Ru_Al substitution at the Σ3 (111)[1-10] STGB in CsCl-type RuAl, solute coverage 1.62 atoms/nm²
functional: DFT-r2SCAN
remark: not checked against measurements
lowest segregation energy relative to the same kind of site in bulk RuAl (negative if bound): -0.34 eV